| crystal | space group | system | method | remark | result |
|---|---|---|---|---|---|
| K3NaMoWO8 | P3m1 | [11-20] axis strained by +1%, remaining dimensions unchanged | MACE-MPA-0 (machine-learned potential) | doubtful: the cells may differ in a second way, such as a distortion that only some of them made, so their differences needn't come from the stated change | E_strain -0.821 meV/atom; longitudinal stress in uniaxial tension (+) or compression (−) -0.177 GPa |
| CaIrGaSi | R3m | - | r²SCAN+rVV10 | doubtful: it includes the strain energy of another functional's geometry | E_form -0.69 eV per atom |
| cubic perovskite SnHfO3 | - | - | RPA@r²SCAN | - | E_form -2.55 eV per atom |
| Al3As2N | Cmc21 | - | optB86b-vdW | doubtful: it includes the strain energy of another functional's geometry | E_form -0.73 eV per atom |
| Ba2AgO2F | R-3m | - | HSE06 | doubtful | harmonic mean of the directional hole effective masses 2.494 mₑ |
| Na4HgSb2 | R-3m | - | AK13 | - | electron effective mass 0.43 mₑ |
| NbVSi | P4/nmm | - | HSE06 | - | computed E_gap 0.00 eV |
| Cd3Hg3Se5Te | P3m1 | - | SG4 | without LO-TO splitting | highest Γ-point phonon frequency 188 1/cm |
| Sc2RuMg2 | I4/mmm | - | PBEsol | - | lowest zone-center optical phonon frequency (negative if imaginary) 117.9 1/cm |
| TaWS3Te | P3m1 | +3% uniaxial strain along [1-100], other dimensions held | AM05 | - | density of states N(E) averaged over approximately EF ± 0.2 eV 0.441 states/eV per atom |
| NbMo2 | Cmcm | at 2 gigapascals | r2SCAN | - | density of states N(E) averaged over approximately EF ± 0.2 eV 0.480 states/eV per atom |
| MgSc2Pd3 | P4/mmm | - | r2SCAN | - | ρph(300 K) in the ab plane 11.87 uOhm cm; ρc (phonon-limited, 300 K) 9.991 uOhm cm; electron-phonon coupling strength λ 0.292; electron mean free path at 300 K 9.259 nm |
| Zn2RuGa3 | R-3m | - | PBEsol | - | crystal density 7.913 g cm⁻³; mean nearest-neighbour distance 2.599 Å; a-axis lattice constant 5.227 Å; c-axis length 11.73 Å; mean distance d_avg of the 16 nearest atoms from the Zn site 3.014 Å |
| InGaZnO4 | R3m | at 8 GPa | r2SCAN | - | ΔV/V -3.983 % |
| inverse Heusler Fe2CoSi | - | (001) in-plane biaxial strain of +1.5% | PET-OMat-S (machine-learned potential) | - | lowest zone-center optical phonon frequency (negative if imaginary) 244.5 1/cm |
| La4TeSe3At4 | Cm | - | rVV10 | - | incompressibility 24 GPa |
| GaAlPSb | Pmm2 | - | PET-OMAD-S (machine-learned potential) | without LO-TO splitting | highest Γ-point phonon frequency 395 1/cm |
| Pt6MgAl | Fm-3m | - | r²SCAN-L | - | volume per atom 15.2 Å³ per atom |
| ScAg2InO4 | P-3m1 | - | PET-OMAD-S+D3(BJ) (machine-learned potential) | without LO-TO splitting | highest Γ-point phonon frequency 677 1/cm |
| HfZrSn | I4mm | in the unit cell of HfNbSn | r2SCAN | - | density of states N(E) averaged over approximately EF ± 0.2 eV 0.476 states/eV per atom; Fermi-surface average of vF 3.285 10⁵ m/s; unscreened plasma energy averaged over polarisation directions 2.701 eV; ωp (basal plane) 2.305 eV; Drude ħω_p (c-axis component) 3.354 eV; orientationally averaged ρλ figure of merit 30.42 10⁻¹⁶ Ω m² |
| Eu2PdPtGe6 | Amm2 | - | HSEsol | - | net spin moment 1.39 Bohr magnetons per atom |
| Ga2SeSTe | Cc | - | HSE06 | - | E_form -0.66 eV per atom |
| MgSi2 | R-3m | - | MS1 | - | volume per atom 19.2 Å³ per atom |
| PdAuAgSn | I-4m2 | - | PBEsol | without LO-TO splitting | highest Γ-point phonon frequency 157 1/cm |